Calculated properties

According to PBEsol, GeMoS4 (Imma) has a formation enthalpy of -0.44 eV/atom. At the r2SCAN level, MgHgZnO3 (P3m1) (remark: doubtful: the gap is so narrow that the bands may be crossed or inverted) shows a calculated minimum direct band gap of 0.091 eV.